Simulation summary

crystal	space group	functional	result
BaSe2S	P-42_1m	r2SCAN+rVV10	Δa/a (%) per 1% ΔV/V 0.31; percent expansion of the c axis for 1% volume expansion 0.38
Hg2WO4	C2/c	DFT-HSE06	electronic contribution to the dielectric constant 5.19; refr. index 2.28; Δn 0.439; sub-bandgap reflectance 0.152; clamped-ion polarisability 16.0 Å³ per formula unit
LaLuO3	Pnma	DFT-r2SCAN	Δa/a (%) per 1% ΔV/V 0.29; axial strain εb (%) at a volume strain of 1% 0.43; percent expansion of the c axis for 1% volume expansion 0.29
Ba2Sr2Bi2O	I4/mmm	r2SCAN+rVV10 and r2SCAN	average ħω_LO 18 meV